{"compound": "rhombohedral ordered AlP0.8As0.2", "space_group": "R3m", "method": "LDA", "calculated Eg (direct) [eV]": 2.207}
{"compound": "AgCu3O2", "space_group": "R-3m", "system": "(0001) surface, 12.3 Å film", "method": "HSE", "calculated Eg (direct) [eV]": 2.116}